First-principles data

BaAg2O2 (space group I4_1/amd) was studied in r²SCAN, where its nearest neighbours (Ag–O) equals 2.08 Å and its nearest neighbours (Ba–O) equals 2.58 Å.
Within r²SCAN, Ca3ZnON2 (space group P4/mmm) is found to have a static dielectric constant of 15.0.
Within HSE, Ag2GeTeO6 (space group R3) is found to have an electronic permittivity of 3.94, a refractive index of 1.98, a birefringence of 0.023, a reflectance below the gap of 0.109 and an electronic polarisability of 15.2 Å³ per formula unit.
Within r²SCAN, the Ba 3d core level of Ba2BiCoO6 (space group I4/mmm) (reference: barium, in space group 229) is found to have a binding energy from the valence band top of 778.38 eV, a binding energy shift of -2.12 eV, an initial state part of the shift of -3.67 eV and a screening part of the shift of 1.55 eV.
Na2SbF5 (space group P2_12_12_1) was studied in r²SCAN (remark: signs depend on the cell's orientation), where its piezoelectric strain coefficient (d14) equals -1.3 pC/N, its piezoelectric strain coefficient (d25) equals -6.6 pC/N and its piezoelectric strain coefficient (d36) equals -7.0 pC/N.
Within r2SCAN with spin–orbit coupling, holes in Ca2V2O7 (space group P-1) (remark: The holes are so heavy that they may hop rather than move in bands, which the calculation assumes) is found to have a Seebeck coefficient at 900 K (doping 1e+18 per cm³) of 835 μV/K, a Seebeck coefficient at 900 K (doping 1e+19 per cm³) of 636 μV/K, a Seebeck coefficient at 900 K (doping 1e+20 per cm³) of 438 μV/K and a Seebeck coefficient at 900 K (doping 1e+21 per cm³) of 243 μV/K.
Within r²SCAN, NiCoCr4S8 (space group F-43m) is found to have a mean phonon frequency (Ni) of 175 cm-1, a mean phonon frequency (Co) of 188 cm-1, a mean phonon frequency (Cr) of 232 cm-1 and a mean phonon frequency (S) of 274 cm-1.
Within r2SCAN with spin–orbit coupling, trigonal HoH3 (remark: The undoped crystal's own electrons and holes change the coefficient by 10 μV/K or more up to 10¹⁹ per cm³ at 300 K, up to 10¹⁹ at 600 K and up to 10²⁰ at 900 K, and the second set's often at heavier doping and lower temperature too. Those values hang on the gap, and on giving electrons and holes the same relaxation time. r2SCAN usually makes a gap too narrow. In the DFT code and without spin-orbit coupling, HSE06 gives these bands a gap of 0.18 eV) is found to have a undoped Seebeck coefficient with scattering by density of states (300 K) of 41 μV/K, a undoped Seebeck coefficient with scattering by density of states (600 K) of 38 μV/K and a undoped Seebeck coefficient with scattering by density of states (900 K) of 34 μV/K.
Holes in Li3Ba2NbN4 (space group C2/c) was studied in HSE06 with spin–orbit coupling, where its Seebeck coefficient at 600 K (doping 1e+18 per cm³) equals 793 μV/K, its Seebeck coefficient at 600 K (doping 1e+19 per cm³) equals 594 μV/K, its Seebeck coefficient at 600 K (doping 1e+20 per cm³) equals 396 μV/K and its Seebeck coefficient at 600 K (doping 1e+21 per cm³) equals 200 μV/K.
Within HSE06 with spin–orbit coupling, Cu2Ga2TeS3 (space group C2) is found to have a undoped carriers of each sign (900 K) of 6.9e+14 per cm³.
Within r²SCAN, BiMgO(PO4) (space group P21/c) is found to have a highest phonon frequency of 1130 cm-1, a highest longitudinal phonon frequency at gamma of 1130 cm-1, a mean phonon frequency of 435 cm-1, a Debye temperature of the mean phonon frequency of 834 K, a widest phonon gap of 329 cm-1 and a zero point energy of 80.9 meV/atom.
Ca4N2S (space group Cmcm) (temperature: 600 K) was studied in r²SCAN, where its frequency below which heat is carried in 100 nm grains (50%) equals 95 cm-1 and its frequency below which heat is carried in 100 nm grains (90%) equals 261 cm-1.